Simulation summary

CaPtPdGa2 (space group P4/nmm); HSE06; electronic density of states near the Fermi level (within about 0.2 eV) 0.363 states/eV per atom
Ba3Ga2 (space group C2/c), (110) facet, 6.1 Å film; HSE06; electronic density of states near the Fermi level (within about 0.2 eV) 0.759 states/eV per atom
Pt2Cu (space group Pnma), (001) facet, 4.1 Å film; r2SCAN; electronic density of states near the Fermi level (within about 0.2 eV) 1.240 states/eV per atom
Sc4PdGa3 (space group P4/mmm), (110) surface, 4.7 Å film; HSE06; electronic density of states near the Fermi level (within about 0.2 eV) 0.905 states/eV per atom
RuIr8, (110) slab, about 12 Å thick ({100} on the underlying cubic axes); HISS; electronic density of states near the Fermi level (within about 0.2 eV) 0.724 states/eV per atom
SrRh2Ga2 (space group P4/nmm), (100) facet, 4.3 Å film; optB88-vdW (remark: doubtful); electronic density of states near the Fermi level (within about 0.2 eV) 0.414 states/eV per atom
TaMoN (space group P4/nmm), (101) facet, 8.6 Å film; HSE06; electronic density of states near the Fermi level (within about 0.2 eV) 0.344 states/eV per atom
Be2Hf (space group P6/mmm), (11-20) surface, 15.1 Å film; optB86b-vdW; electronic density of states near the Fermi level (within about 0.2 eV) 0.827 states/eV per atom
FeRhSe2 (space group P-4m2), isolated sheet, 1 layer; r2SCAN-L; electronic density of states near the Fermi level (within about 0.2 eV) 0.436 states/eV per atom
SrAg2In5, (010) slab, about 12 Å thick (on the ordered crystal's own axes); N12; electronic density of states near the Fermi level (within about 0.2 eV) 0.410 states/eV per atom
Ti2ZnGe3 (space group Amm2), (010) facet, 5.5 Å film; PBEsol (remark: doubtful: the cells may differ in a second way, such as a distortion that only some of them made, so their differences needn't come from the stated change); electronic density of states near the Fermi level (within about 0.2 eV) 1.091 states/eV per atom
LaSc2Ni (space group P4/mmm), (110) facet, 11.4 Å film; mBEEF; electronic density of states near the Fermi level (within about 0.2 eV) 1.275 states/eV per atom